Computed values

At the r2SCAN+rVV10 level, monoclinic Ba3In2Sb4 (C2/m, No. 12) shows a DOS(E_F) (with SOC) of 0.12 per eV per atom.
At the r2SCAN+rVV10 level, FrZnSbTe3 (Cmcm) shows a barycentre of the filled part of the Te 5s band referenced to the Fermi energy of -10.88 eV, a tellurium 5p occupation number per atom of 4.7 and a barycentre of the filled part of the Te 5p band referenced to the Fermi energy of -2.21 eV.
At the DFT (r2SCAN) level, hexagonal Au15Pd (P-6m2, No. 187) shows a Pd 4d partial density of states at the Fermi level per eV per Pd atom of 0.35 and an Au 5d partial density of states at the Fermi level per eV per Au atom of 0.11.
According to r2SCAN+rVV10, monoclinic C20H14BN (P21, No. 4) has an unsigned quadrupole coupling constant (QCC) of N of 2.16 MHz and a max. NQR freq. (N) of 1.80 MHz.
According to DFT (r2SCAN), triclinic Au6CaGa3 (P1, No. 1) has a V_zz(Ca) of -0.94 ×10²¹ V/m², an asymmetry parameter of the electric field gradient at Ca of 0.79, an unsigned quadrupole coupling constant (QCC) of Ca of 0.932 MHz and a max. NQR freq. (Ca) of 0.186 MHz.
At the r2SCAN+rVV10 level, monoclinic Br3IrLa6Pt2 (C2/m, No. 12) shows an intensity reflection coefficient at 450 nm of 26 %, an intensity reflection coefficient at 550 nm of 25 %, an intensity reflection coefficient at 633 nm of 34 % and an intensity reflection coefficient at 650 nm of 37 %.
According to r2SCAN shifted to the HSE06 gap, monoclinic ordered OsAs0.5P1.5 (Pm, No. 6) has a n(0) of 3.86, an ε_inf of 14.9, a refractive index at a wavelength of 589 nm of 4.50, a birefringence Δn at long wavelengths of 0.403, a birefringence at 589 nm of 0.536 and a threshold energy for direct absorption of 1 per micrometer of 1.72 eV.
According to DFT (r2SCAN), monoclinic Fr3O8S2 (C2/m, No. 12) has a mean Bader charge on francium atoms of 0.93 e, a mean Bader charge on sulfur atoms of 4.06 e and a mean Bader charge on oxygen atoms of -1.36 e.
According to r2SCAN+rVV10, cubic Br6Cs2PbZn (Fm-3m, No. 225) has a shortest Zn–Br bond length of 2.60 Å, a shortest Pb–Br bond length of 2.95 Å and a shortest Cs–Br bond length of 3.93 Å.
According to r2SCAN+rVV10, monoclinic BiEr2K3Te6 (C2/m, No. 12) has an average volume per atom of 35.0 Å3/atom.
At the DFT (r2SCAN) level, CaPdSi (Pnma) shows a L* value of 71, a color coordinate a* of 16, a color parameter b* of 5 and a chroma (C*_ab) of 17.
At the DFT (r2SCAN) level, monoclinic CoScSi2Zr (C2/m, No. 12) shows a bulk modulus B of 142 GPa.
At the r2SCAN+rVV10 level, orthorhombic BaCuScSeTe2 (Cmcm, No. 63) shows a tellurium 5s occupation number per atom of 1.8, a band center ε_5s − E_VBM of occupied Te states of -11.06 eV, a tellurium 5p occupation number per atom of 5.0, a band center ε_5p − E_VBM of occupied Te states of -2.64 eV, a selenium 4p occupation number per atom of 5.0 and a band center ε_4p − E_VBM of occupied Se states of -3.47 eV.
At the r2SCAN+U shifted to the HSE06 gap level, perovskite MnO3Tm shows a refractive index for 589 nm light polarised parallel to the a-axis of 2.37, a RI at 589 nm (along b) of 2.25 and a n (E ∥ c, λ = 589 nm) of 2.48.
According to DFT (r2SCAN), triclinic Nb5Ta2Ti2 (P-1, No. 2) has an elastic constant C24 of 2.5 GPa, an elastic constant C25 of -8.0 GPa, an elastic constant C26 of -3.8 GPa, an elastic constant C34 of -3.2 GPa, an elastic constant C35 of 6.4 GPa and an elastic constant C36 of 6.3 GPa.
At the r2SCAN+rVV10 level, monoclinic Ca2MgSn3Te6 (C2/m, No. 12) shows a tin 5s occupation number per atom of 1.9, a band center ε_5s − E_VBM of occupied Sn states of -6.21 eV, a tin 5p occupation number per atom of 1.8, a tellurium 5s occupation number per atom of 1.8, a band center ε_5s − E_VBM of occupied Te states of -11.41 eV and a tellurium 5p occupation number per atom of 4.9.
According to DFT (r2SCAN), PtGaSi (P4/nmm) has a shear modulus of 21.0 GPa, an E-modulus of 60.1 GPa, a negative ratio of transverse to axial strain of 0.43, a ρ_calc of 9.75 g/cc, a K of 142 GPa and a universal anisotropy index (5G_V/G_R + K_V/K_R − 6) of 1.1.
At the DFT (r2SCAN) level, Li2PaCl6 (P42/mnm) shows a spin splitting between the valence band edges of 2.64 eV and a CBM offset between the two spin channels of 0.33 eV.
At the r2SCAN+rVV10 level, K2CaInSb2 (Ibam) shows an unscreened intraband plasma energy of 2.03 eV, a lowest unscreened intraband plasma energy over electric-field directions of 0.60 eV, an energy of the lowest-lying plasmon of 0.80 eV, an interband absorption onset energy of 0.54 eV, a transparency bandwidth above the plasmon resonance of 0.00 eV and a solar absorptivity of the opaque material of 67 %.
According to DFT (r2SCAN), monoclinic RuY8Zn2 (C2/m, No. 12) has an elastic constant C44 of 35.0 GPa, an elastic constant C55 of 9.0 GPa, an elastic constant C66 of 39.0 GPa, an elastic constant C15 of -0.5 GPa, an elastic constant C25 of 2.3 GPa and an elastic constant C35 of -5.4 GPa.
According to DFT (r2SCAN), Ni2Pd8Cu (C2/m) has a m(Ni) of 1.19 Bohr magnetons and a m(Cu) of 0.04 Bohr magnetons.
According to DFT (r2SCAN), monoclinic As6Ca3Hf2Y (C2/m, No. 12) has a calculated bandgap energy of 0.00 eV.
At the DFT (r2SCAN) level, cubic Ag3F12Mg4 (Im-3, No. 204) shows a Drude plasma frequency of 0.20 eV, a root-mean-square Fermi velocity of 0.12 ×10⁵ m/s, a ρ·λ of 167 ×10⁻¹⁶ Ω m² and a degree of transport spin polarisation of -100 %.
According to DFT (r2SCAN), monoclinic CuLa2Ru2 (C2/c, No. 15) has an average volume per atom of 21.2 Å3/atom.